Computed values

An O atom (bonded to 1 In, 1 Ga and 1 Zn; 2.92 Å from the defect) at interstitial H (charge -1; as H on metal; nearest metals Zn at 1.7 Å, Zn at 2.0 Å, In at 2.4 Å, In at 2.8 Å and Ga at 3.6 Å) in a-InGaZnO (In:Ga:Zn = 2:3:1) was studied in r²SCAN (remark: not checked against measurements; a learned potential made the glass; usually not the lowest form at this charge; includes a lasting rearrangement of the glass; without the cell's charged background, about 0.2 eV higher per unit of positive charge; with the core hole its sign may differ), where its O 1s BE shift (initial state only) vs. mean O BE of the defect-free film equals -0.36 eV and its initial-state O 1s core-level shift (CLS) from the same atom's binding energy in the pristine structure equals -0.12 eV.
Within r²SCAN, an O atom (bonded to 1 In and 3 Zn; 3.45 Å from the defect) at an O vacancy (charge 0; the missing O was bonded to 3 In and 1 Zn; nearest metals In at 2.1 Å, In at 2.1 Å, Zn at 2.6 Å, In at 2.9 Å and Zn at 3.7 Å) in a-InGaZnO (In:Ga:Zn = 10:1:1) (remark: not checked against measurements; a learned potential made the glass; with the core hole its sign may differ) is found to have an O 1s BE shift (initial state only) vs. mean O BE of the defect-free film of 0.00 eV and an initial-state O 1s core-level shift (CLS) from the same atom's binding energy in the pristine structure of 0.12 eV.
An O atom (bonded to 1 In and 2 Ga; 3.83 Å from the defect) at an O vacancy (charge +2; the missing O was bonded to 3 In; nearest metals In at 1.8 Å, In at 2.1 Å, In at 2.5 Å, In at 3.3 Å and Ga at 3.3 Å) in amorphous InGaO_x (In/Ga = 2/1) was studied in r²SCAN (remark: not checked against measurements; a learned potential made the glass; includes a lasting rearrangement of the glass; without the cell's charged background, about 0.2 eV higher per unit of positive charge; with the core hole its sign may differ), where its O 1s BE shift (initial state only) vs. mean O BE of the defect-free film equals -0.26 eV and its initial-state O 1s core-level shift (CLS) from the same atom's binding energy in the pristine structure equals -0.13 eV.
An O atom (bonded to 4 In; 2.90 Å from the defect) at an O vacancy holding two H (charge 0; as two H on metals; the missing O was bonded to 2 In and 2 Zn; nearest metals Zn at 2.1 Å, In at 2.3 Å, In at 2.5 Å, In at 3.0 Å and Zn at 3.3 Å) in amorphous InZnO_x (In/Zn = 2/1) was studied in r²SCAN (remark: not checked against measurements; a learned potential made the glass; includes a lasting rearrangement of the glass; with the core hole its sign may differ), where its O 1s BE shift (initial state only) vs. mean O BE of the defect-free film equals 0.04 eV and its initial-state O 1s core-level shift (CLS) from the same atom's binding energy in the pristine structure equals 0.25 eV.
Within r²SCAN, an O atom (bonded to 2 Ga and 1 Zn; 2.64 Å from the defect) at an O vacancy with one H 3.8 Å away (charge -1; as H on metal; the missing O was bonded to 3 Ga; the metals nearest to the vacant site are Ga at 1.4 Å, In at 2.1 Å, Zn at 2.4 Å, Ga at 3.3 Å and Ga at 3.4 Å) in a-InGaZnO (In:Ga:Zn = 1:3:2) (remark: not checked against measurements; a learned potential made the glass; metals trap two of the electrons, and in HSE06 such forms are almost never as stable as charge +1; without the cell's charged background, about 0.2 eV higher per unit of positive charge; with the core hole its sign may differ) is found to have an O 1s BE shift (initial state only) vs. mean O BE of the defect-free film of -0.25 eV and an initial-state O 1s core-level shift (CLS) from the same atom's binding energy in the pristine structure of -0.44 eV.
An O atom (bonded to 1 In, 2 Ga and 1 Zn; 2.86 Å from the defect) at interstitial H (charge -1; as a hydroxyl; nearest metals Ga at 2.5 Å, Zn at 2.7 Å, Ga at 2.8 Å, Zn at 2.9 Å and In at 2.9 Å) in a-InGaZnO (In:Ga:Zn = 1:3:6) was studied in r²SCAN (remark: not checked against measurements; a learned potential made the glass; metals trap two of the electrons, and in HSE06 such forms are almost never as stable as charge +1; includes a lasting rearrangement of the glass; without the cell's charged background, about 0.2 eV higher per unit of positive charge; with the core hole its sign may differ), where its O 1s BE shift (initial state only) vs. mean O BE of the defect-free film equals 0.27 eV and its initial-state O 1s core-level shift (CLS) from the same atom's binding energy in the pristine structure equals -0.17 eV.
Within r²SCAN, an O atom (neighbours Zn at 1.82 Å (which has 3 O), Ga at 1.87 Å (4 O), Zn at 1.97 Å (4 O); 3.85 Å from the defect) at an O vacancy with one H 2.1 Å away (charge +1; as H on metal; the missing O was bonded to 3 Ga; the metals nearest to the vacant site are Ga at 1.9 Å, Ga at 2.2 Å, Ga at 2.4 Å, Zn at 2.6 Å and Zn at 2.7 Å) in amorphous GaZnO_x (Ga/Zn = 1/2) (remark: not checked against measurements; a learned potential made the glass; without the cell's charged background, about 0.2 eV higher per unit of positive charge; with the core hole its sign may differ) is found to have an O 1s BE shift (initial state only) vs. mean O BE of the defect-free film of 0.31 eV and an initial-state O 1s core-level shift (CLS) from the same atom's binding energy in the pristine structure of 0.59 eV.
An O atom (bonded to 3 Ga; 3.60 Å from the defect) at interstitial H (charge +1; as a hydroxyl; nearest metals Ga at 2.4 Å, Ga at 2.5 Å, Ga at 2.7 Å, Ga at 2.7 Å and In at 3.5 Å) in amorphous InGaO_x (In/Ga = 1/5) was studied in r²SCAN (remark: not checked against measurements; a learned potential made the glass; includes a lasting rearrangement of the glass; without the cell's charged background, about 0.2 eV higher per unit of positive charge; with the core hole its sign may differ), where its O 1s BE shift (initial state only) vs. mean O BE of the defect-free film equals 0.59 eV and its initial-state O 1s core-level shift (CLS) from the same atom's binding energy in the pristine structure equals -0.12 eV.
An O atom (bonded to 2 In and 1 Ga; 3.28 Å from the defect) at an O vacancy with one H 3.2 Å away (charge -1; as H on metal; the missing O was bonded to 4 In; the metals nearest to the vacant site are In at 1.8 Å, In at 1.8 Å, In at 2.4 Å, In at 3.8 Å and In at 3.8 Å) in amorphous In-Ga oxide (In:Ga = 3:1) was studied in r²SCAN (remark: not checked against measurements; a learned potential made the glass; metals trap two of the electrons, and in HSE06 such forms are almost never as stable as charge +1; without the cell's charged background, about 0.2 eV higher per unit of positive charge; with the core hole its sign may differ), where its O 1s BE shift (initial state only) vs. mean O BE of the defect-free film equals -0.33 eV and its initial-state O 1s core-level shift (CLS) from the same atom's binding energy in the pristine structure equals -0.01 eV.
Within r²SCAN, an O atom (bonded to 3 Ga; 2.36 Å from the defect) at an O vacancy (charge +2; the missing O was bonded to 3 Ga and 1 Zn; nearest metals Zn at 2.3 Å, Ga at 2.4 Å, Ga at 2.5 Å, Ga at 2.6 Å and Ga at 3.2 Å) in amorphous GaZnO_x (Ga/Zn = 5/1) (remark: not checked against measurements; a learned potential made the glass; includes a lasting rearrangement of the glass; without the cell's charged background, about 0.2 eV higher per unit of positive charge; with the core hole its sign may differ) is found to have an O 1s BE shift (initial state only) vs. mean O BE of the defect-free film of 0.91 eV and an initial-state O 1s core-level shift (CLS) from the same atom's binding energy in the pristine structure of 0.19 eV.
An O atom (bonded to 3 Ga; 3.75 Å from the defect) at interstitial H (charge -1; as H on metal; nearest metals Ga at 1.6 Å, Ga at 2.3 Å, Ga at 3.0 Å, Ga at 3.1 Å and Ga at 3.2 Å) in Ga2O3 in the amorphous phase was studied in r²SCAN (remark: not checked against measurements; a learned potential made the glass; usually not the lowest form at this charge; without the cell's charged background, about 0.2 eV higher per unit of positive charge; with the core hole its sign may differ), where its O 1s BE shift (initial state only) vs. mean O BE of the defect-free film equals -0.51 eV and its initial-state O 1s core-level shift (CLS) from the same atom's binding energy in the pristine structure equals 0.06 eV.
An O atom (bonded to 3 In; 3.78 Å from the defect) at interstitial H (charge +1; as a hydroxyl; nearest metals In at 2.4 Å, In at 2.6 Å, Zn at 2.8 Å, In at 2.8 Å and In at 2.8 Å) in amorphous InZnO_x (In/Zn = 5/1) was studied in r²SCAN (remark: not checked against measurements; a learned potential made the glass; without the cell's charged background, about 0.2 eV higher per unit of positive charge; with the core hole its sign may differ), where its O 1s BE shift (initial state only) vs. mean O BE of the defect-free film equals 0.04 eV and its initial-state O 1s core-level shift (CLS) from the same atom's binding energy in the pristine structure equals 0.27 eV.
Within r²SCAN, an O atom (bonded to 2 In, 1 Ga and 1 Zn; 2.06 Å from the defect) at an O vacancy with one H 4.2 Å away (charge -1; as H on metal; the missing O was bonded to 2 In, 1 Ga and 1 Zn; the metals nearest to the vacant site are In at 1.6 Å, In at 2.0 Å, Zn at 2.2 Å, Ga at 3.3 Å and Ga at 3.4 Å) in InGaZnO4 in the amorphous phase (remark: not checked against measurements; a learned potential made the glass; metals trap two of the electrons, and in HSE06 such forms are almost never as stable as charge +1; without the cell's charged background, about 0.2 eV higher per unit of positive charge; with the core hole its sign may differ) is found to have an O 1s BE shift (initial state only) vs. mean O BE of the defect-free film of -0.01 eV and an initial-state O 1s core-level shift (CLS) from the same atom's binding energy in the pristine structure of -0.04 eV.
An O atom (bonded to 3 Zn; 3.19 Å from the defect) at interstitial H (charge -1; as H on metal; nearest metals Zn at 1.6 Å, Zn at 1.8 Å, Zn at 3.1 Å, Zn at 3.2 Å and Ga at 3.3 Å) in amorphous Ga-Zn oxide (Ga:Zn = 1:5) was studied in r²SCAN (remark: not checked against measurements; a learned potential made the glass; usually not the lowest form at this charge; without the cell's charged background, about 0.2 eV higher per unit of positive charge; with the core hole its sign may differ), where its O 1s BE shift (initial state only) vs. mean O BE of the defect-free film equals -0.64 eV and its initial-state O 1s core-level shift (CLS) from the same atom's binding energy in the pristine structure equals -0.12 eV.
Within r²SCAN, an O atom (bonded to 3 In; 3.42 Å from the defect) at an O vacancy holding one H (charge +1; as H on metal; the missing O was bonded to 3 In and 1 Zn; nearest metals In at 2.0 Å, In at 2.3 Å, Zn at 2.6 Å, In at 2.7 Å and In at 3.6 Å) in amorphous In-Zn oxide (In:Zn = 1:3) (remark: not checked against measurements; a learned potential made the glass; without the cell's charged background, about 0.2 eV higher per unit of positive charge; with the core hole its sign may differ) is found to have an O 1s BE shift (initial state only) vs. mean O BE of the defect-free film of -0.34 eV and an initial-state O 1s core-level shift (CLS) from the same atom's binding energy in the pristine structure of 0.18 eV.
Within r²SCAN, an O atom (bonded to 2 Ga and 1 Zn; 3.91 Å from the defect) at an O vacancy holding one H (charge -1; as H on metal; the missing O was bonded to 3 Ga; nearest metals Ga at 1.5 Å, Ga at 1.7 Å, Ga at 2.1 Å, Zn at 3.6 Å and Ga at 3.6 Å) in amorphous GaZnO_x (Ga/Zn = 2/1) (remark: not checked against measurements; a learned potential made the glass; metals trap two of the electrons; without the cell's charged background, about 0.2 eV higher per unit of positive charge; with the core hole its sign may differ) is found to have an O 1s BE shift (initial state only) vs. mean O BE of the defect-free film of -0.23 eV and an initial-state O 1s core-level shift (CLS) from the same atom's binding energy in the pristine structure of -0.01 eV.
Within r²SCAN, an O atom (bonded to 2 In and 2 Zn; 2.68 Å from the defect) at interstitial H (charge -1; as H on metal; nearest metals Zn at 1.7 Å, Zn at 1.8 Å, In at 2.9 Å, Zn at 3.0 Å and Zn at 3.2 Å) in amorphous In-Zn oxide (In:Zn = 1:2) (remark: not checked against measurements; a learned potential made the glass; usually not the lowest form at this charge; without the cell's charged background, about 0.2 eV higher per unit of positive charge; with the core hole its sign may differ) is found to have an O 1s BE shift (initial state only) vs. mean O BE of the defect-free film of -0.15 eV and an initial-state O 1s core-level shift (CLS) from the same atom's binding energy in the pristine structure of -0.30 eV.
An O atom (bonded to 4 Zn; 3.22 Å from the defect) at an O vacancy holding one H (charge -1; as H on metal; the missing O was bonded to 2 Ga and 2 Zn; nearest metals Ga at 1.1 Å, Ga at 1.7 Å, Zn at 2.3 Å, Zn at 2.4 Å and Zn at 3.5 Å) in amorphous Ga-Zn oxide (Ga:Zn = 1:1) was studied in r²SCAN (remark: not checked against measurements; a learned potential made the glass; metals trap two of the electrons; without the cell's charged background, about 0.2 eV higher per unit of positive charge; with the core hole its sign may differ), where its O 1s BE shift (initial state only) vs. mean O BE of the defect-free film equals -0.01 eV and its initial-state O 1s core-level shift (CLS) from the same atom's binding energy in the pristine structure equals 0.16 eV.
An O atom (bonded to 2 In and 1 Ga; 3.04 Å from the defect) at an O vacancy holding one H (charge +1; as H on metal; the missing O was bonded to 3 In; nearest metals In at 2.1 Å, In at 2.3 Å, In at 2.5 Å, In at 3.1 Å and In at 3.2 Å) in a-InGaZnO (In:Ga:Zn = 4:1:1) was studied in r²SCAN (remark: not checked against measurements; a learned potential made the glass; without the cell's charged background, about 0.2 eV higher per unit of positive charge; with the core hole its sign may differ), where its O 1s BE shift (initial state only) vs. mean O BE of the defect-free film equals 0.13 eV and its initial-state O 1s core-level shift (CLS) from the same atom's binding energy in the pristine structure equals 0.04 eV.
Within r²SCAN, an O atom (bonded to 1 In, 2 Ga and 1 Zn; to 2 In, 1 Ga and 1 Zn without the defect; 2.89 Å from the defect) at an O vacancy with one H 6.8 Å away (charge +1; as H on metal; the missing O was bonded to 2 In, 1 Ga and 1 Zn; the metals nearest to the vacant site are Zn at 1.9 Å, In at 1.9 Å, Ga at 2.3 Å, In at 2.5 Å and In at 3.4 Å) in amorphous In-Ga-Zn oxide (In:Ga:Zn = 3:2:1) (remark: not checked against measurements; a learned potential made the glass; includes a lasting rearrangement of the glass; without the cell's charged background, about 0.2 eV higher per unit of positive charge; with the core hole its sign may differ) is found to have an O 1s BE shift (initial state only) vs. mean O BE of the defect-free film of -0.28 eV and an initial-state O 1s core-level shift (CLS) from the same atom's binding energy in the pristine structure of -0.12 eV.
Within r²SCAN, an O atom (bonded to 2 In and 2 Zn; 3.67 Å from the defect) at an O vacancy (charge +2; the missing O was bonded to 2 In and 2 Zn; nearest metals Zn at 2.1 Å, Zn at 2.2 Å, In at 2.3 Å, In at 2.8 Å and In at 3.3 Å) in amorphous InZnO_x (In/Zn = 1/1) (remark: not checked against measurements; a learned potential made the glass; without the cell's charged background, about 0.2 eV higher per unit of positive charge; with the core hole its sign may differ) is found to have an O 1s BE shift (initial state only) vs. mean O BE of the defect-free film of 0.53 eV and an initial-state O 1s core-level shift (CLS) from the same atom's binding energy in the pristine structure of 0.11 eV.
An O atom (bonded to 2 In and 1 Zn; 3.33 Å from the defect) at two interstitial H from a split H2 (charge 0; as one H on metal and a hydroxyl; the metals nearest to either H are Zn at 1.6 Å, In at 2.7 Å, In at 2.8 Å, Zn at 2.8 Å and In at 3.1 Å) in amorphous In-Ga-Zn oxide (In:Ga:Zn = 2:1:2) was studied in r²SCAN (remark: not checked against measurements; a learned potential made the glass; with the core hole its sign may differ), where its O 1s BE shift (initial state only) vs. mean O BE of the defect-free film equals -0.06 eV and its initial-state O 1s core-level shift (CLS) from the same atom's binding energy in the pristine structure equals -0.04 eV.
An O atom (bonded to 2 In and 1 Ga; 2.50 Å from the defect) at interstitial H (charge +1; as a hydroxyl; nearest metals Zn at 2.3 Å, In at 2.4 Å, Ga at 2.6 Å, In at 2.6 Å and Ga at 2.8 Å) in a-InGaZnO (In:Ga:Zn = 1:2:1) was studied in r²SCAN (remark: not checked against measurements; a learned potential made the glass; without the cell's charged background, about 0.2 eV higher per unit of positive charge; with the core hole its sign may differ), where its O 1s BE shift (initial state only) vs. mean O BE of the defect-free film equals -0.20 eV and its initial-state O 1s core-level shift (CLS) from the same atom's binding energy in the pristine structure equals 0.05 eV.
Within r²SCAN, an O atom (bonded to 3 In and 1 Zn; 3.19 Å from the defect) at an O vacancy with one H 2.5 Å away (charge -1; as H on metal; the missing O was bonded to 3 In and 1 Zn; the metals nearest to the vacant site are In at 1.6 Å, In at 1.8 Å, Zn at 2.7 Å, In at 2.7 Å and In at 3.3 Å) in a-InGaZnO (In:Ga:Zn = 5:1:3) (remark: not checked against measurements; a learned potential made the glass; metals trap two of the electrons, and in HSE06 such forms are almost never as stable as charge +1; without the cell's charged background, about 0.2 eV higher per unit of positive charge; with the core hole its sign may differ) is found to have an O 1s BE shift (initial state only) vs. mean O BE of the defect-free film of 0.17 eV and an initial-state O 1s core-level shift (CLS) from the same atom's binding energy in the pristine structure of -0.24 eV.
An O atom (bonded to 2 In and 2 Zn; 2.58 Å from the defect) at an O vacancy holding one H (charge +1; as H on metal; the missing O was bonded to 1 In and 2 Zn; nearest metals Zn at 1.7 Å, Zn at 1.7 Å, Zn at 2.8 Å, In at 3.0 Å and In at 3.3 Å) in amorphous In-Ga-Zn oxide (In:Ga:Zn = 1:1:4) was studied in r²SCAN (remark: not checked against measurements; a learned potential made the glass; includes a lasting rearrangement of the glass; without the cell's charged background, about 0.2 eV higher per unit of positive charge; with the core hole its sign may differ), where its O 1s BE shift (initial state only) vs. mean O BE of the defect-free film equals -0.17 eV and its initial-state O 1s core-level shift (CLS) from the same atom's binding energy in the pristine structure equals -0.26 eV.
Within r²SCAN, an O atom (bonded to 2 In and 1 Ga; 3.42 Å from the defect) at an O vacancy (charge 0; the missing O was bonded to 3 Ga; nearest metals Ga at 1.4 Å, Ga at 1.9 Å, Ga at 2.3 Å, In at 3.4 Å and Ga at 3.7 Å) in amorphous In-Ga oxide (In:Ga = 1:1) (remark: not checked against measurements; a learned potential made the glass; with the core hole its sign may differ) is found to have an O 1s BE shift (initial state only) vs. mean O BE of the defect-free film of 0.37 eV and an initial-state O 1s core-level shift (CLS) from the same atom's binding energy in the pristine structure of 0.02 eV.
An O atom (bonded to 2 In, 1 Ga and 1 Zn; 3.96 Å from the defect) at an O vacancy (charge 0; the missing O was bonded to 1 In and 2 Ga; nearest metals In at 1.5 Å, Ga at 1.6 Å, Ga at 2.4 Å, Zn at 2.7 Å and In at 3.4 Å) in a-InGaZnO (In:Ga:Zn = 3:1:1) was studied in r²SCAN (remark: not checked against measurements; a learned potential made the glass; with the core hole its sign may differ), where its O 1s BE shift (initial state only) vs. mean O BE of the defect-free film equals 0.56 eV and its initial-state O 1s core-level shift (CLS) from the same atom's binding energy in the pristine structure equals -0.26 eV.
Within r²SCAN, an O atom (bonded to 1 Ga and 3 Zn; 3.26 Å from the defect) at interstitial H (charge -1; as a hydroxyl; nearest metals Ga at 2.6 Å, In at 2.7 Å, In at 2.7 Å, Zn at 2.8 Å and Zn at 2.8 Å) in a-InGaZnO (In:Ga:Zn = 3:1:2) (remark: not checked against measurements; a learned potential made the glass; metals trap two of the electrons, and in HSE06 such forms are almost never as stable as charge +1; includes a lasting rearrangement of the glass; without the cell's charged background, about 0.2 eV higher per unit of positive charge; with the core hole its sign may differ) is found to have an O 1s BE shift (initial state only) vs. mean O BE of the defect-free film of -0.34 eV and an initial-state O 1s core-level shift (CLS) from the same atom's binding energy in the pristine structure of -0.07 eV.
An O atom (bonded to 1 In and 2 Ga; 3.06 Å from the defect) at an O vacancy (charge 0; the missing O was bonded to 2 In and 1 Ga; nearest metals In at 1.6 Å, Ga at 1.8 Å, In at 2.7 Å, Ga at 3.0 Å and Ga at 3.3 Å) in amorphous In-Ga oxide (In:Ga = 1:2) was studied in r²SCAN (remark: not checked against measurements; a learned potential made the glass; with the core hole its sign may differ), where its O 1s BE shift (initial state only) vs. mean O BE of the defect-free film equals -0.44 eV and its initial-state O 1s core-level shift (CLS) from the same atom's binding energy in the pristine structure equals -0.04 eV.
An O atom (bonded to 1 In, 1 Ga and 2 Zn; 3.74 Å from the defect) at interstitial H (charge +1; as a hydroxyl; nearest metals Ga at 2.3 Å, Ga at 2.6 Å, In at 2.7 Å, Zn at 3.0 Å and Ga at 3.2 Å) in a-InGaZnO (In:Ga:Zn = 1:4:1) was studied in r²SCAN (remark: not checked against measurements; a learned potential made the glass; without the cell's charged background, about 0.2 eV higher per unit of positive charge; with the core hole its sign may differ), where its O 1s BE shift (initial state only) vs. mean O BE of the defect-free film equals 0.13 eV and its initial-state O 1s core-level shift (CLS) from the same atom's binding energy in the pristine structure equals 0.01 eV.
An O atom (bonded to 3 Zn; to 1 In and 3 Zn without the defect; 2.07 Å from the defect) at an O vacancy (charge +2; the missing O was bonded to 4 Zn; nearest metals Zn at 2.2 Å, Zn at 2.5 Å, Zn at 2.6 Å, Ga at 3.3 Å and Ga at 3.6 Å) in a-InGaZnO (In:Ga:Zn = 1:1:2) was studied in r²SCAN (remark: not checked against measurements; a learned potential made the glass; without the cell's charged background, about 0.2 eV higher per unit of positive charge; with the core hole its sign may differ), where its O 1s BE shift (initial state only) vs. mean O BE of the defect-free film equals -0.08 eV and its initial-state O 1s core-level shift (CLS) from the same atom's binding energy in the pristine structure equals 0.21 eV.
Within r²SCAN, an O atom (bonded to 3 In and 2 Zn; to 3 In and 1 Zn without the defect; 2.42 Å from the defect) at an O vacancy with one H 2.7 Å away (charge -1; as H on metal; the missing O was bonded to 1 In and 3 Zn; the metals nearest to the vacant site are Zn at 1.6 Å, Zn at 1.8 Å, In at 2.0 Å, Zn at 2.2 Å and Zn at 3.1 Å) in amorphous In-Ga-Zn oxide (In:Ga:Zn = 5:1:6) (remark: not checked against measurements; a learned potential made the glass; it may ionize in a larger cell; metals trap two of the electrons, and in HSE06 such forms are almost never as stable as charge +1; without the cell's charged background, about 0.2 eV higher per unit of positive charge; with the core hole its sign may differ) is found to have an O 1s BE shift (initial state only) vs. mean O BE of the defect-free film of 0.05 eV and an initial-state O 1s core-level shift (CLS) from the same atom's binding energy in the pristine structure of 0.19 eV.